amorphous InGaZnO4 with 6.9 OH per nm², surface Ga atom (bonded to 5 O, and to Cl of the adsorbate; 1.8 Å below the adsorbate-free surface's top heavy atom) beside intact adsorbed MoO2Cl2, coverage 0.86 per nm² by HSE06 ΔSCF on r2SCAN+rVV10 geometries (remark: its lab check passed, but had no case like this; one small patch, and a learned potential made the glass; the surface is metastable, as it has a lower form; partly dissociated, with a bond stretched by over 18%; at best metastable, as a reacted form is lower; a bond of the surface opens) → core-level Ga 2p3/2 binding-energy shift (relative to the substrate's own line) 0.83 eV
α-cristobalite SiO2(101) surface with 4.9 single silanol groups per nm², O atom (in C3H9O3Si; bonded to 2 O) of the adsorbed product of the step O-SiMe3* + O3 → O-SiMe2(CH2-OOOH)* (earlier: SiMe3(NMe2) binds at O-H and loses NMe2 as HNMe2), adsorption density 0.61 nm⁻² by r2SCAN+rVV10 (remark: the product may have lower forms) → shortest bond length O-O 1.42 Å, longest bond length O-O 1.45 Å, height above the adsorbate-free surface's top heavy atom 2.6 Å